1. TaCl5/monolayer WS2, freestanding, intact molecule, surface coverage 0.72 nm^-2: r2SCAN+rVV10 shortest non-bonded adsorbate Cl to surface S distance 3.55 Å, largest Ta-Cl bond length change upon adsorption -0.004 Å